DFT results

When IrY3S2 [No. 139] is calculated with r2SCAN, the reflectance (λ = 450 nm) is 38 %, the reflectance (λ = 550 nm) is 28 %, the reflectance (λ = 633 nm) is 27 % and the reflectance (λ = 650 nm) is 25 %.

When GaPtScSi [No. 12] is calculated with r2SCAN, the Bader partial charge averaged over Sc sites is 1.58 e, the Bader partial charge averaged over Pt sites is -1.79 e, the Bader partial charge averaged over Ga sites is 0.04 e and the Bader partial charge averaged over Si sites is 0.16 e.

When C16H10ClNO2 [P-1] is calculated with r2SCAN+rVV10, the n(C 2p) per atom summed over filled states is 2.7, the carbon 2p band centre (filled states only, valence band top at zero) is -4.86 eV, the n(H 1s) per atom summed over filled states is 0.7, the hydrogen 1s band centre (filled states only, valence band top at zero) is -5.93 eV, the n(O 2p) per atom summed over filled states is 4.6 and the oxygen 2p band centre (filled states only, valence band top at zero) is -3.44 eV.

When CuInHfTe2S [Cmcm] is calculated with HSE06, the calculated min. direct gap is 0.63 eV, the calculated band-gap energy (incl. SOC) is 0.49 eV and the calculated minimum vertical band gap in the presence of SOC is 0.49 eV.

When MnCoYBaO5 [No. 8] is calculated with r2SCAN+U (remark: metallic, and in good metals electrons carry most of the heat), the Pugh ratio (K/G) is 2.02, the vl is 6.22 km s⁻¹, the S-wave velocity VS is 3.40 km s⁻¹, the mean acoustic wave velocity is 3.79 km s⁻¹, the Debye temperature (ΘD) is 482 K and the minimum phonon thermal conductivity is 1.3 W m-1 K-1.

When Ga4PbBaO8 [No. 44] is calculated with r2SCAN, the calculated VBM–CBM gap is 3.9 eV.

When Ag4MgY5 [No. 123] is calculated with r2SCAN, the plasma frequency ωp is 4.10 eV, the r.m.s. Fermi speed is 4.74 ×10⁵ m/s, the resistivity–mean free path product (ρλ) is 14.7 ×10⁻¹⁶ Ω m², the lowest plasma frequency ωp is 3.71 eV, the plasma frequency along the direction where it is highest is 4.28 eV and the electrical resistivity times electron mean free path (ρ·λ) for transport along the best axis is 13.9 ×10⁻¹⁶ Ω m².

When Pt2RuMg8 [No. 71] is calculated with r2SCAN, the Bader partial charge averaged over Mg sites is 1.49 e, the Bader partial charge averaged over Ru sites is -4.57 e and the Bader partial charge averaged over Pt sites is -3.68 e.

When FePTe [P21/c] is calculated with r2SCAN, the m* of holes at 5° from the a-axis is 1.5 mₑ, the hole effective mass along [010] is 1.8 mₑ and the hole effective mass at 5° from the normal to the ab plane is 3.8 mₑ.

We ran r2SCAN+U on Ag4Mn3O8 [R32] and found that its conduction-band density-of-states effective mass is 0.89 mₑ, its conduction band effective density of states Nc at 300 K is 2.1e+19 per cm³, its spacing of the two lowest conduction bands in the spin channel of the CBM is 0.00 eV, its ΔE from CBM to opposite-spin CBM is 0.79 eV, its hole mass is 3.8 mₑ and its density-of-states mass md* for holes is 2.6 mₑ.

We ran r2SCAN on Ga4CuMnSc2 [No. 38] and found that its C44 is 41.3 GPa, its C55 is 60.5 GPa and its C66 is 85.8 GPa.

We ran r2SCAN shifted to the HSE06 gap on HoNaGeO4 [No. 62] and found that its refractive index extrapolated to infinite wavelength is 1.72, its optical permittivity ε_opt is 2.96, its real part of the complex refractive index at 589 nm is 1.74, its Δn (long-wavelength limit) is 0.028, its birefringence value (Δn) at λ = 589 nm is 0.028 and its Abbe number Vd is 51.

We ran r2SCAN on GaCu5 [No. 12] and found that its N(EF) is 0.29 per eV per atom.

When Sn3AlNb12 [No. 47] is calculated with r2SCAN, the n(Sn 5p) per atom summed over filled states is 2.8 and the mean energy of the filled tin 5p states measured from the Fermi level is -3.18 eV.

We ran r2SCAN+U on SnGa2FeO6 [No. 1] and found that its me* is 0.26 mₑ.

When Ta4WMn5 [P4/mmm] is calculated with r2SCAN, the plasma frequency ωp is 4.07 eV, the r.m.s. Fermi speed is 5.70 ×10⁵ m/s, the resistivity–mean free path product (ρλ) is 17.4 ×10⁻¹⁶ Ω m², the lowest plasma frequency ωp is 3.25 eV, the plasma frequency along the direction where it is highest is 4.42 eV and the electrical resistivity times electron mean free path (ρ·λ) for transport along the best axis is 14.6 ×10⁻¹⁶ Ω m².

We ran r2SCAN on AuRh2Zr [No. 123] and found that its reflectance (λ = 450 nm) is 60 %, its reflectance (λ = 550 nm) is 59 %, its reflectance (λ = 633 nm) is 57 % and its reflectance (λ = 650 nm) is 56 %.

When niobium diantimonide (NbSb2) [No. 12] is calculated with r2SCAN, the Bader partial charge averaged over Nb sites is 0.94 e and the Bader partial charge averaged over Sb sites is -0.47 e.

When ordered Sc3AsSe0.5S1.5 [No. 12] is calculated with r2SCAN, the scandium 3d density of states at the Fermi energy per eV per scandium atom is 0.72, the arsenic 4s density of states at the Fermi energy per eV per arsenic atom is 0.003, the arsenic 4p density of states at the Fermi energy per eV per arsenic atom is 0.077, the selenium 4p density of states at the Fermi energy per eV per selenium atom is 0.065 and the sulfur 3p density of states at the Fermi energy per eV per sulfur atom is 0.044.

When Gd3NbO7 [Cmcm] is calculated with r2SCAN, the n(Gd 5d) per atom summed over filled states is 1.1, the gadolinium 5d band centre (filled states only, valence band top at zero) is -2.67 eV, the n(Gd 4f) per atom summed over filled states is 7.1, the gadolinium 4f band centre (filled states only, valence band top at zero) is -2.54 eV, the n(Nb 4d) per atom summed over filled states is 2.5 and the niobium 4d band centre (filled states only, valence band top at zero) is -4.10 eV.

When ordered Hf0.5Ti0.5As [No. 164] is calculated with r2SCAN, the Bader partial charge averaged over Hf sites is 1.66 e, the Bader partial charge averaged over Ti sites is 1.42 e and the Bader partial charge averaged over As sites is -1.54 e.

We ran r2SCAN+rVV10 on ordered Sr0.5Ca0.5SnBr4 [No. 10] and found that its n(Sn 5s) per atom summed over filled states is 2.0, its tin 5s band centre (filled states only, valence band top at zero) is -4.93 eV, its n(Sn 5p) per atom summed over filled states is 1.4, its n(Br 4p) per atom summed over filled states is 5.6 and its bromine 4p band centre (filled states only, valence band top at zero) is -2.25 eV.

We ran r2SCAN+U+rVV10 on CoS2O8 [No. 12] and found that its formation energy is -1.2 eV per atom.

We ran r2SCAN on IrCoY2Si4 [No. 38] and found that its yttrium 4d density of states at the Fermi energy per eV per yttrium atom is 0.50, its cobalt 3d density of states at the Fermi energy per eV per cobalt atom is 0.63, its iridium 5d density of states at the Fermi energy per eV per iridium atom is 0.32 and its silicon 3p density of states at the Fermi energy per eV per silicon atom is 0.22.